Calculated properties

r2SCAN+U predicts that Fr6NiSi2O8 in P-1 has a hole mass m_h at 15 degrees from [1−1−1] of 16 m₀ and a hole mass m_h at 12 degrees from [110] of 39 m₀.
r²SCAN gives Cu2 Zn3 Zr3 in P-62m an unsigned quadrupole coupling constant (QCC) of Cu of 4.43 MHz, a highest zero-field quadrupole resonance frequency of the Cu nuclei of 2.22 MHz, a zz component of the Zn electric-field-gradient tensor in its principal axis system of -4.19 ×10²¹ V/m², a η_Q(Zn) of 0.62, an unsigned quadrupole coupling constant (QCC) of Zn of 12.4 MHz and a highest zero-field quadrupole resonance frequency of the Zn nuclei of 3.48 MHz.
r2SCAN+rVV10 predicts that Ce2 Rb3 Te6 Y1 in C2/m has an electron band mass of 19.00 m₀.
r²SCAN gives Co3 Ga4 Mg2 in Fmmm an ω_p of 3.37 eV, a square root of the mean-square Fermi velocity of 4.41 ×10⁵ m/s, a ρ_0 × λ of 20.9 ×10⁻¹⁶ Ω m², a minimum plasma energy ħω_p of 2.84 eV, a largest principal value of ω_p of 4.02 eV and a resistivity scaling figure of merit ρλ for the best axis of 15.7 ×10⁻¹⁶ Ω m².
r²SCAN gives Ba4ONF2 in P2/m an unsigned quadrupole coupling constant (QCC) of N of 0.223 MHz and a highest zero-field quadrupole resonance frequency of the N nuclei of 0.174 MHz.
r²SCAN predicts that Ca3Pd7Al2 in R-3m has an unscreened Drude ħω_p of 3.54 eV, a minimum unscreened plasma energy over polarizations of 3.09 eV, an energy of the lowest-lying plasmon of 8.15 eV, a −ε_1/ε_2 at 633 nm of 0.55, a solar absorptance at zero transmittance of 36 % and a luminous transmittance of a 10 nm thick film of 32 %.
r²SCAN gives Ba2 Ir1 O6 Ti1 in Fm-3m an ε_2^inter(3 eV) of 5.9 and an ε_2^inter(5 eV) of 5.6.
HSE06 predicts that Mg2 P3 Sr2 in C2/m has a calculated smallest direct band-gap energy E_g,dir of 1.21 eV and a calculated band gap with SOC of 1.10 eV.
r²SCAN predicts that Ag1 Au6 Mg5 in Immm has an elastic constant C44 of 56.0 GPa, an elastic constant C55 of 4.9 GPa and an elastic constant C66 of 55.4 GPa.
r²SCAN gives Ir1 Mo1 Pt1 V1 in Pmmm an orbital-resolved DOS at E_F for V 3d (eV⁻¹ per V atom) of 0.73, an orbital-resolved DOS at E_F for Mo 4d (eV⁻¹ per Mo atom) of 0.65, an orbital-resolved DOS at E_F for Ir 5d (eV⁻¹ per Ir atom) of 0.28 and an orbital-resolved DOS at E_F for Pt 5d (eV⁻¹ per Pt atom) of 0.20.
r²SCAN gives Ag2 Mg1 in Cmcm a width of the energy range where the principal components of Re ε differ in sign of 0.00 eV and a mean imaginary part of the interband dielectric function from 800 to 2500 nm of 30.
r²SCAN gives Au1 Pd1 Se2 in R-3m a calculated band gap with SOC of 0.00 eV.